tetragonal AuRaSeF in P4/nmm, No. 129 ((110) plane strained biaxially by -1.5%) was studied in DFT (r2SCAN), where its E_strain equals 1.623 meV atom⁻¹ and its mean in-plane normal stress in the tension-positive convention equals -0.744 GPa.
orthorhombic GeS₂ in Fdd2, No. 43 (under uniaxial strain of -1.6% in the [010] direction) was studied in PET-OMAD-S (machine-learned potential), where its E_strain equals 1.094 meV atom⁻¹ and its axial stress under uniaxial loading (tensile positive) equals -0.829 GPa.
monoclinic Cd₂PbSeTe₂ in Cm, No. 8 (under uniaxial strain of +1.5% in the [010] direction) was studied in DFT (LDA), where its E_strain equals 0.694 meV atom⁻¹ and its axial stress under uniaxial loading (tensile positive) equals 0.466 GPa.
NaAg4Br5 in I4/mmm (+0.8% biaxial strain in the (001) plane) was studied in GFN1-xTB (tight binding), where its E_strain equals 0.769 meV atom⁻¹ and its mean in-plane normal stress in the tension-positive convention equals 0.606 GPa.
BaSrScNbO6 in Cm (+1% biaxial strain in the (001) plane) was studied in r2SCAN+D3(BJ)-ATM, where its E_strain equals 2.600 meV atom⁻¹ and its mean in-plane normal stress in the tension-positive convention equals 3.053 GPa.
Within AM05, cubic Pb₅Sn₃Rh₄ in P4̄3m, No. 215 (+2.4% [110] uniaxial strain, lateral dimensions fixed) is found to have an E_strain of 4.554 meV atom⁻¹ and an axial stress under uniaxial loading (tensile positive) of 2.728 GPa.
Within DFT (LDA), tetragonal AlBN₂ in P4̄m2, No. 115 ((110) plane strained biaxially by -0.75%) is found to have an E_strain of 1.360 meV atom⁻¹ and a mean in-plane normal stress in the tension-positive convention of -3.730 GPa.
Within DFT (r2SCAN), InGa3As3N in Pm (+3.6% uniaxial strain along [001], other dimensions held) is found to have an E_strain of 12.02 meV atom⁻¹ and an axial stress under uniaxial loading (tensile positive) of 5.024 GPa.